Simulation summary

- K2Ta3WO12 [R-3m]: DFT-HSE06 calculated bandgap 0.00 eV
- K2 Nd1 S4 Sm1 [No. 10]: DFT-HSE06 (remark: 4f levels left out) calculated bandgap 3.12 eV